First-principles data

At the r2SCAN+D3(BJ) level, InGa$_{2}$P$_{3}$ [I-4m2] (ε_[100] = -3.6%, uniaxial) shows a theoretical lowest direct bandgap of 1.546 eV.